DFT results

Formula & System & Theory & Remark & Isotropic ¹¹⁵In hyperfine coupling [MHz] & Principal ¹¹⁵In hyperfine value (smallest in size) [MHz] & Principal ¹¹⁵In hyperfine value (middle in size) [MHz] & Principal ¹¹⁵In hyperfine value (largest in size) [MHz] \\
\hline
amorphous InGaZnO4 of low density (5.24 g/cm³) & In atom (neighbours O at 2.09, 2.12, 2.13, 2.16 and 2.26 Å; nearest metal In at 3.16 Å; 4.21 Å from the defect) at an O vacancy (charge +1; the missing O was bonded to 2 Ga and 1 Zn; nearest metals Ga at 1.8 Å, Ga at 1.8 Å, Zn at 2.2 Å, Ga at 3.2 Å and In at 3.4 Å) & r2SCAN meta-GGA & not checked against measurements; a learned potential made the glass; this method's Ga and In couplings were 30 to 70% too small in two measured radicals; the isotropic part lacks core polarization; this form is never the stable one in HSE06 & 113 & 109 & 109 & 121 \\